Simulation summary

With r2SCAN+rVV10, we obtain for Cr<sub>2</sub>Li<sub>2</sub>O<sub>7</sub> in Fdd2 a ΔE<sub>f</sub> of -1.99 eV per atom. With r²SCAN, we obtain for GaNi<sub>10</sub>V<sub>3</sub> in C2/m a ΔE<sub>f</sub> of -0.23 eV per atom. With r2SCAN+rVV10, we obtain for SnCdAg<sub>2</sub>Se<sub>4</sub> in Pc a ΔE<sub>f</sub> of -0.39 eV per atom. Experimentally, SnCdAg2Se4 (orthorhombic, Cmc21) has a formation enthalpy of -300.8 kJ/mol (298 K, EMF). Calculations on ZrCa<sub>26</sub>C<sub>27</sub>Se<sub>9</sub> in P-6m2 with B3LYP yield a ΔE<sub>f</sub> of -0.77 eV per atom. Calculations on Sn<sub>2</sub>Ca<sub>8</sub>Te<sub>9</sub> in R-3m with r2SCANh yield a ΔE<sub>f</sub> of -1.66 eV per atom. Calculations on NiGe in Cmcm with r²SCAN yield a ΔE<sub>f</sub> of -0.08 eV per atom. With r²SCAN, we obtain for Zr<sub>7</sub>N<sub>8</sub> in R-3m a ΔE<sub>f</sub> of -1.82 eV per atom. With r2SCAN+rVV10, we obtain for Mn3PtO4(OH)8 in P-1 a ΔE<sub>f</sub> of -1.33 eV per atom.